Computed values

r²SCAN+rVV10 gives the Zr (0001)/KErTe<sub>2</sub> (0001) interface a shortest film–substrate distance of 3.66 Å and an interface dipole of 2.37 eV. r²SCAN with HSE06 band edges predicts that a Ni<sub>3</sub>Si/AlN (0001) stack (remark: this method failed its lab check) has a Schottky barrier height for electrons of 3.04 eV and a Schottky barrier height for holes of 2.57 eV. r²SCAN with HSE06 band edges gives a VRh<sub>3</sub>/BeTe (001) stack (remark: this method failed its lab check) a Schottky barrier height for electrons of 2.26 eV and a Schottky barrier height for holes of 0.15 eV. r²SCAN+rVV10 predicts that Ca(111) on KCl(001) (rock salt structure) (remark: this method failed a lab check: a work of adhesion's change between two substrates) has an ideal work of separation (W<sub>sep</sub>) of 0.25 J/m², a work of adhesion (capped at twice the metal surface energy) of 0.25 J/m² and a θ<sub>c</sub> of 124 deg. r2SCAN meta-GGA predicts that a TiAl/Ga<sub>2</sub>AsSb (001) stack has an energy per unit interface area of 0.33 J/m². r²SCAN+rVV10 with HSE06 band edges predicts that Pd (111) on CaMoO<sub>4</sub> (112) has a Schottky barrier height for electrons of 1.35 eV. r²SCAN+rVV10 with HSE06 band edges predicts that a trigonal GeO<sub>2</sub> (10-10)/Si (110) heterostructure has a valence-band edge of the film above that of the substrate of -3.70 eV and a conduction-band edge of the film above that of the substrate of 0.62 eV. r²SCAN+rVV10 with HSE06 band edges gives a SnSe<sub>2</sub> (0001)/OsP<sub>2</sub> (010) heterostructure a valence-band edge of the film above that of the substrate of 0.22 eV and a conduction-band edge of the film above that of the substrate of 0.11 eV. r²SCAN+rVV10 with HSE06 band edges predicts that Pm-3m ErMg(100) on P-4m2 Ga2AsP(100) [zincblende (110)] (remark: this method failed a lab check: a barrier's change between two metals on one substrate; 4f levels left out) has a Schottky barrier height for electrons of 1.00 eV and a Schottky barrier height for holes of 0.76 eV. r²SCAN+rVV10 predicts that the BaTiF<sub>6</sub> (11-20)/NaBr (110) interface has a separation work of 0.24 J/m², a shortest film–substrate distance of 2.36 Å and an interface dipole of -0.21 eV. r²SCAN with HSE06 band edges gives ZrGa2 on ZnTe(110) (remark: this method failed its lab check) a Schottky barrier height for electrons of 1.00 eV and a Schottky barrier height for holes of 0.96 eV. r²SCAN+rVV10 predicts that P4/mmm FeNi(001) on P-421c Pd4Se(001) has a separation work of 4.20 J/m², a shortest film–substrate distance of 2.45 Å and a work function of the film minus that of the substrate of 0.05 eV.